Task: estimate the transition-state theory on r²SCAN+rVV10 result for the reaction Mo(cht)(CO)3 → C10H7MoO3* + H* (by C-H scission; Mo(cht)(CO)3 = tricarbonyl(cycloheptatriene)molybdenum) at a full inhibitor layer of 3-hexyne (bound by hexyne → C6H9* + ½ H2; 3.4 per nm²) on clean tungsten (110) surface (1.48 nm² cell, gas at 10 Pa) (remark: not checked against measurements; from a constrained structure, not a true saddle; the top may be a constrained point on the way into the layer; with estimated vibrations).
Answer: Arrhenius activation energy of the reaction from the adsorbed state (250 °C) 2.74 eV, log10 of the rate constant of the reaction from the adsorbed state in s⁻¹ (250 °C) -17.0, log10 of the reverse rate constant in s⁻¹ (250 °C) 8.3 and log10 of the reaction probability per collision (250 °C) -30.0

Task: estimate the transition-state theory on r²SCAN+rVV10 result for the reaction O-[C4H12NSi]* + MoO2Cl2 → O-MoOCl2(O[C4H12NSi])* at a full inhibitor layer of bis(dimethylamino)dimethylsilane (bound by SiMe2(NMe2)2 + H* → SiC4H12N* + C2H7N; 1.7 per nm²) on amorphous HfO2 with 6.7 OH per nm² (1.19 nm² cell, gas at 10 Pa) (remark: not checked against measurements; an unconfirmed saddle; one patch of a glass that a learned potential made; the product can fall back, so it assumes a further step that takes 1 s; with estimated vibrations).
Answer: log10 of the net rate per site in s⁻¹, ignoring competing reactions (250 °C) -11.0, log10 of the net rate per site in s⁻¹, ignoring competing reactions (400 °C) -7.3 and log10 of the net rate per site in s⁻¹, ignoring competing reactions (550 °C) -7.3

Q: What does r²SCAN+rVV10 give for the reaction [C6H6N]* + W(CO)6 → [C6H6N]W(CO)5* + CO at a full inhibitor layer of aniline (bound by aniline → C6H6N* + ½ H2; 4.5 per nm²) on bare TiN(100) (1.78 nm² cell) (remark: not checked against measurements; from a constrained structure, not a true saddle; its electronic state is in doubt)?
A: The activation barrier (from the adsorbed state) is 5.41 eV.

Q: What does transition-state theory on rev-vdW-DF2//r²SCAN+rVV10 give for the reaction O-[C3H9Si]* + Ir(MeCp)(chd) → O-Ir(chd)* + [C3H9Si]MeCp (Ir(MeCp)(chd) = (1,3-cyclohexadiene)(methylcyclopentadienyl)iridium) at a full inhibitor layer of (dimethylamino)trimethylsilane (bound by SiMe3(NMe2) + H* → SiC3H9* + C2H7N; 0.7 per nm²) on methylated amorphous SiO2 (a model of SiOCH), with 2.8 Si-CH3 and 1.4 OH per nm² (1.45 nm² cell, gas at 10 Pa) (remark: not checked against measurements; a higher saddle may lie on the way; one patch of a glass that a learned potential made; the slab may have a lower form; with estimated vibrations)?
A: The log10 of the rate constant of the reaction from the adsorbed state in s⁻¹ (250 °C) is -18.2.